First-principles data

* half-Heusler TaIrSn: PET-OMat-S (machine-learned potential) lowest optical phonon at the zone centre (negative if imaginary) 155.3 cm⁻¹, mean lattice thermal conductivity at 300 K 14.92 W/(m K), mean lattice thermal conductivity at 300 K with a single isotope of each element 15.13 W/(m K)
* trigonal Mg2CdO3 in No. 164, -0.8% biaxial strain in the (10-10) plane: DFT (PBEsol) lowest optical phonon at the zone centre (negative if imaginary) 130.0 cm⁻¹, mean lattice thermal conductivity at 300 K 10.06 W/(m K), lattice thermal conductivity across the c axis at 300 K 11.26 W/(m K), mean lattice thermal conductivity at 300 K with a single isotope of each element 10.37 W/(m K)